According to HSE06 on r²SCAN geometries, an O atom (bonded to 1 In and 3 Zn at 1.93 to 2.14 Å) in amorphous In-Zn oxide (In:Zn = 2:1) (defect-free, quenched sample 8) (remark: such values missed their lab check; a learned potential made the glass) has a quadrupole coupling C_Q of ¹⁷O of 2.29 MHz.
At the r²SCAN level, an O atom (bonded to 1 In and 2 Zn; 3.36 Å from the defect) at an O vacancy (charge 0; the missing O was bonded to 1 In and 2 Zn; nearest metals Zn at 1.4 Å, Zn at 1.7 Å, In at 1.9 Å, Zn at 3.4 Å and Zn at 3.5 Å) in amorphous In-Zn oxide (In:Zn = 1:1) (remark: such values missed their lab check; a learned potential made the glass) shows a quadrupole coupling C_Q of ¹⁷O of 4.42 MHz and a field-gradient asymmetry η of 0.23.
According to r²SCAN, an O atom (bonded to 2 Ga and 1 Zn; 2.65 Å from the defect) at interstitial H (charge +1; as a hydroxyl; nearest metals Ga at 2.5 Å, Ga at 2.5 Å, Ga at 2.8 Å, Zn at 3.1 Å and Zn at 3.3 Å) in a-GaZnO (Ga:Zn = 5:1) (remark: such values missed their lab check; a learned potential made the glass) has a quadrupole coupling C_Q of ¹⁷O of 4.17 MHz and a field-gradient asymmetry η of 0.58.
At the HSE06 on r²SCAN geometries level, an O atom (bonded to 2 In and 1 Ga; 2.91 Å from the defect) at interstitial H (charge -1; as H on metal; nearest metals In at 1.8 Å, In at 2.0 Å, Ga at 3.1 Å, Ga at 3.5 Å and Ga at 3.7 Å) in a-InGaO (In:Ga = 1:1) (remark: such values missed their lab check; a learned potential made the glass; usually not the lowest form at this charge) shows a quadrupole coupling C_Q of ¹⁷O of 4.63 MHz.